Computed values

## LiRh2Be2 in P4/mbm
r2SCAN meta-GGA results
formation energy: -0.52 eV/atom